Simulation summary

Compound, System, Functional, Remark, E(TS) − E(adsorbed state) [eV], Energy of the transition state relative to the isolated reactants [eV], Backward barrier from the adsorbed product state [eV], Overall barrier including desorption (largest rise from any state to a later one) [eV]
α-cristobalite SiO2(101) with 4.9 F per nm², "ligand transfer F* + PCl3 → Cl* + PFCl2, which hands Cl to a top Si atom (originally bonded to 3 O and 1 F), 1.63 nm² cell", HSE06-D3(BJ)//r2SCAN+rVV10, r2SCAN+rVV10 missed its lab check on barriers, 2.28, 1.89, 1.95, 2.28